Calculated properties

Formula & Space group & Case & Method & Remark & Result \\
\hline
K2LiP & R3m & - & HSE06 & - & calculated smallest direct gap 0.520 eV \\
Mn$_{2}$CoSn & No. 216 & (111) in-plane biaxial strain of -1% & r²SCAN & without LO-TO splitting & highest zone-center phonon 254 cm-1 \\
TaNi2Cu & Pmmm & - & RPA@r2SCAN & - & formation energy -0.11 eV/atom \\
CsAlS$_{2}$ & No. 15 & ε_[010] = +1.6%, uniaxial & MACE-MPA-0 (machine-learned potential) & - & energy relative to the unstrained cell 0.382 meV/atom; uniaxial stress, positive in tension 0.237 GPa \\